Simulation summary

Calculations on a free-standing 2.3 nm thick (111) film of Al [Fm-3m] (10 atomic layers) with r2SCAN meta-GGA yield an optimized spacing between layers 1 and 2, counted from the top surface of 2.315 Å, an optimized spacing between layers 2 and 3, counted from the top surface of 2.301 Å and an optimized spacing between layers 3 and 4, counted from the top surface of 2.307 Å.

With r2SCAN meta-GGA, we obtain for a free-standing (100) slab, 1.29 nm thick, of cubic AlNi [Pm$\bar{3}$m, no. 221] (9-layer slab, Al-terminated on both sides) an optimized spacing between layers 1 and 2, counted from the top surface of 1.326 Å, an optimized spacing between layers 2 and 3, counted from the top surface of 1.489 Å and an optimized spacing between layers 3 and 4, counted from the top surface of 1.450 Å.

With r2SCAN meta-GGA, we obtain for a free-standing (100) slab, 0.5 nm thick, of tetragonal Al$_{2}$Cu [I4/mcm, no. 140] (5-layer slab, Al-terminated on both sides, outermost Al–Al interlayer spacing 1.09 Å before relaxation) an optimized spacing between layers 1 and 2, counted from the top surface of 1.034 Å, an optimized spacing between layers 2 and 3, counted from the top surface of 1.030 Å and an optimized spacing between layers 3 and 4, counted from the top surface of 1.030 Å.

With DFT (PBEsol), we obtain for a free-standing 0.79 nm thick (0001) film of Co [P63/mmc] (4 atomic layers) an optimized spacing between layers 1 and 2, counted from the top surface of 1.917 Å, an optimized spacing between layers 2 and 3, counted from the top surface of 2.041 Å and an optimized spacing between layers 3 and 4, counted from the top surface of 1.917 Å.